Computed values

Li2VNbSe6 (P4/m) was studied in PET-OMat-S (machine-learned potential), where its heat of formation equals -0.59 eV atom⁻¹. ordered CaZr0.5Ti0.5O3 (#38) was studied in PBEsol, where its heat of formation equals -3.21 eV atom⁻¹. HfSiC2 (P3m1) (P3m1 order with 12% unlike pairs) was studied in optB88-vdW, where its heat of formation equals -0.25 eV atom⁻¹. Li2VS2 (#115) was studied in PET-OMat-S (machine-learned potential), where its heat of formation equals -0.96 eV atom⁻¹. KZnErH6 (P3m1) was studied in MACE-MPA-0 (machine-learned potential) (remark: not the ground state), where its heat of formation equals -0.20 eV atom⁻¹. Within WC, V2Se5 (#139) is found to have a heat of formation of -0.15 eV atom⁻¹. Within PET-OMat-S (machine-learned potential), NbMo (#35) is found to have a heat of formation of -0.05 eV atom⁻¹. Within r²SCAN, ordered Hf0.25Zr0.75O2 (#111) is found to have a heat of formation of -3.80 eV atom⁻¹. Within LDA, Co3NiSiGe (#6) (remark: doubtful: it includes the strain energy of another functional's geometry) is found to have a heat of formation of -0.41 eV atom⁻¹. ordered In0.5Al0.5P (#8) was studied in PET-MAD-S 1.6 (machine-learned potential), where its heat of formation equals -0.53 eV atom⁻¹. Co3NiCu3Zn (#187) was studied in PBEsol, where its heat of formation equals 0.07 eV atom⁻¹. TiGe (#194) was studied in AM05, where its heat of formation equals -0.45 eV atom⁻¹. Within PBE, NbMo3Se8 (#187) (remark: doubtful: it includes the strain energy of another functional's geometry) is found to have a heat of formation of -0.71 eV atom⁻¹. double perovskite Sr2AlTaO6 (Fm-3m) was studied in PBE, where its heat of formation equals -3.08 eV atom⁻¹. Within r2SCAN+rVV10, Cu2AsBr (#160) (remark: doubtful: it includes the strain energy of another functional's geometry) is found to have a heat of formation of -0.08 eV atom⁻¹. Within PBE, Rb2Cs2PCl (#166) is found to have a heat of formation of -0.77 eV atom⁻¹. Within rSCAN, ordered Ga0.5In0.5As0.25Sb0.75 (#6) (remark: doubtful: it includes the strain energy of another functional's geometry) is found to have a heat of formation of -0.26 eV atom⁻¹. MgVPBr (#123) was studied in r²SCAN (remark: doubtful: it includes the strain energy of another functional's geometry), where its heat of formation equals -0.62 eV atom⁻¹. Within SCAN, WReTe4 (#187) (remark: doubtful: it includes the strain energy of another functional's geometry) is found to have a heat of formation of 0.11 eV atom⁻¹. Within SevenNet-l3i5 (machine-learned potential), manganese monosilicide (MnSi) (#194) (starting from the NiAs-type structure) is found to have a heat of formation of -0.34 eV atom⁻¹. As measured, MnSi (P213) has a formation enthalpy of -60.7 kJ/mol (298 K). WZrS4 (#5) was studied in PBE, where its heat of formation equals -0.66 eV atom⁻¹. Within PBE, GaInAsBi (#160) is found to have a heat of formation of -0.11 eV atom⁻¹. rocksalt aluminum arsenide was studied in PET-OMAD-S (machine-learned potential), where its heat of formation equals -0.23 eV atom⁻¹. Experiment gives AlAs (cubic, F-43m) a formation enthalpy of -116.3 kJ/mol (298 K). Hf2Ta3N5 (#166) was studied in PBEsol, where its heat of formation equals -1.45 eV atom⁻¹.